Simulation summary

With GGA-PBEsol, we obtain for PdAs [Fm-3m] (wavelength: 532, thickness: 10) a yellowness b* of 17, a chroma C* of 17, a share of sunlight that a flat surface absorbs of 17 %, a transmittance of daylight through a film 10 nm thick of 39 %, a width of the hyperbolic range of photon energy of 0.00 eV and a contrast of the reflectance between polarisations at 532 nm of 0 points.
With r²SCAN, we obtain for TaW2Te6 [Cm] (wavelength: 633, thickness: 10) a yellowness b* of 3, a chroma C* of 5, a share of sunlight that a flat surface absorbs of 61 %, a transmittance of daylight through a film 10 nm thick of 28 %, a width of the hyperbolic range of photon energy of 0.29 eV and a contrast of the reflectance between polarisations at 633 nm of 4 points.
Calculations on AgCdLa [P-6m2] (wavelength: 633, thickness: 10) with r²SCAN yield a yellowness b* of 14, a chroma C* of 14, a share of sunlight that a flat surface absorbs of 34 %, a transmittance of daylight through a film 10 nm thick of 38 %, a width of the hyperbolic range of photon energy of 0.00 eV and a contrast of the reflectance between polarisations at 633 nm of 5 points.
Calculations on Sr6PdPt [Fm-3m] (wavelength: 633, thickness: 10) with GGA-PBE yield a yellowness b* of 12, a chroma C* of 15, a share of sunlight that a flat surface absorbs of 46 %, a transmittance of daylight through a film 10 nm thick of 56 %, a width of the hyperbolic range of photon energy of 0.00 eV and a contrast of the reflectance between polarisations at 633 nm of 0 points.
Calculations on BeTeCl2 [I-4m2] (wavelength: 2480, thickness: 10) with r²SCAN+rVV10 yield a yellowness b* of -2, a chroma C* of 2, a share of sunlight that a flat surface absorbs of 27 %, a transmittance of daylight through a film 10 nm thick of 95 %, a width of the hyperbolic range of photon energy of 1.95 eV and a contrast of the reflectance between polarisations at 2480 nm of 60 points.
Calculations on L12 yttrium trialuminide (wavelength: 633, thickness: 10) with GGA-PBE yield a yellowness b* of 1, a chroma C* of 3, a share of sunlight that a flat surface absorbs of 36 %, a share of daylight that a film 10 nm thick passes of 10 % and a width of the hyperbolic range of photon energy of 0.00 eV.
With GGA-PBEsol, we obtain for CGa6SnTa2 [R-3m] (wavelength: 532, thickness: 10) a yellowness b* of -1, a chroma C* of 2, a share of sunlight that a flat surface absorbs of 20 %, a transmittance of daylight through a film 10 nm thick of 7 %, a width of the hyperbolic range of photon energy of 0.00 eV and a contrast of the reflectance between polarisations at 532 nm of 1 points.
Calculations on InLiMg4Sn [P4/mmm] (wavelength: 250, thickness: 10) with GGA-PBEsol yield a yellowness b* of -3, a chroma C* of 5, a share of sunlight that a flat surface absorbs of 37 %, a transmittance of daylight through a film 10 nm thick of 7 %, a width of the hyperbolic range of photon energy of 0.00 eV and a contrast of the reflectance between polarisations at 250 nm of 0 points.
Calculations on CaCuZn [Pnma] (wavelength: 555, thickness: 10) with GGA-PBEsol yield a yellowness b* of 9, a chroma C* of 10, a share of sunlight that a flat surface absorbs of 29 %, a transmittance of daylight through a film 10 nm thick of 31 %, a width of the hyperbolic range of photon energy of 0.00 eV and a contrast of the reflectance between polarisations at 555 nm of 11 points.
Calculations on Rh5CdZnIn37 [P4] (wavelength: 633, thickness: 10) with r²SCAN yield a yellowness b* of 0.00, a chroma C* of 0.00, a share of sunlight that a flat surface absorbs of 26 %, a transmittance of daylight through a film 10 nm thick of 17 %, a width of the hyperbolic range of photon energy of 0.00 eV and a contrast of the reflectance between polarisations at 633 nm of 0 points.
With r²SCAN, we obtain for O16P4Sr7Ti9 [P4/mmm] (wavelength: 555, thickness: 200) a yellowness b* of -6, a chroma C* of 6, a share of sunlight that a flat surface absorbs of 73 %, a transmittance of daylight through a film 200 nm thick of 6 %, a width of the hyperbolic range of photon energy of 0.00 eV and a contrast of the reflectance between polarisations at 555 nm of 3 points.
Calculations on LuRh2Y [Fm-3m] (wavelength: 633, thickness: 10) with r²SCAN yield a yellowness b* of 24, a chroma C* of 24, a share of sunlight that a flat surface absorbs of 39 %, a transmittance of daylight through a film 10 nm thick of 46 %, a width of the hyperbolic range of photon energy of 0.00 eV and a contrast of the reflectance between polarisations at 633 nm of 0 points.
With GGA-PBEsol, we obtain for CaMg2Pt [Pnma] (wavelength: 350, thickness: 10) a yellowness b* of 8, a chroma C* of 8, a share of sunlight that a flat surface absorbs of 32 %, a transmittance of daylight through a film 10 nm thick of 38 %, a width of the hyperbolic range of photon energy of 0.00 eV and a contrast of the reflectance between polarisations at 350 nm of 12 points.
Calculations on CIY [C2/m] (wavelength: 633, thickness: 10) with GGA-PBEsol yield a yellowness b* of -5, a chroma C* of 13, a share of sunlight that a flat surface absorbs of 61 %, a share of daylight that a film 10 nm thick passes of 80 % and a width of the hyperbolic range of photon energy of 1.66 eV.
With GGA-PBEsol, we obtain for CoLuNi3P2 [Pmn2_1] (wavelength: 633, thickness: 10) a yellowness b* of 9, a chroma C* of 9, a share of sunlight that a flat surface absorbs of 42 %, a transmittance of daylight through a film 10 nm thick of 32 %, a width of the hyperbolic range of photon energy of 0.00 eV and a contrast of the reflectance between polarisations at 633 nm of 10 points.
With GGA-PBE, we obtain for F2Li3 [P-3m1] (wavelength: 633, thickness: 10) a yellowness b* of 2, a chroma C* of 2, a share of sunlight that a flat surface absorbs of 37 %, a share of daylight that a film 10 nm thick passes of 98 % and a width of the hyperbolic range of photon energy of 2.84 eV.